First-principles data

compound	system	method	mean B–Si distance over 3 neighbors of the defect B atom in a 64-site cell with one k-point [Å]
diamond cubic silicon	(B(Si) + Sb(Si)) complex, trigonal C_3v center, charge q = 0	HSE06 at r2SCAN's lattice	2.076